LAK on r²SCAN geometries run on low-density amorphous structure of InGaZnO4 at 5.53 grams per cubic centimetre, H atom (neighbours Zn at 1.78 Å (which has 4 O), Zn at 1.80 Å (4 O); nearest O at 2.46 and 2.51 Å) with the most spin in its sphere at interstitial H (charge 0; as H on metal; nearest metals Zn at 1.8 Å, Zn at 1.8 Å, Zn at 2.5 Å, Zn at 2.6 Å and Ga at 2.8 Å) (remark: a learned potential made the glass; the structure isn't a minimum in HSE06; this form is never the stable one in HSE06) finished: Fermi contact term of the ¹H hyperfine interaction = 727 MHz, ¹H hyperfine coupling tensor principal component (smallest in magnitude) = 725 MHz, ¹H HFCC (intermediate-magnitude principal component) = 727 MHz, principal value of A(¹H) with the largest magnitude = 728 MHz